Si2ON2 in Cmc21, Se on O's site | DD-RSH-CAM (remark: this charge state isn't settled) | closest selenium–nitrogen distance, charge state +2: 2.30 Å | magnitude of the Se displacement from its lattice site for defect charge +2: 1.28 Å | closest selenium–silicon distance, charge state +1: 2.28 Å | magnitude of the Se displacement from its lattice site for defect charge +1: 0.95 Å | closest selenium–silicon distance, charge state 0: 2.19 Å | magnitude of the Se displacement from its lattice site for defect charge 0: 0.90 Å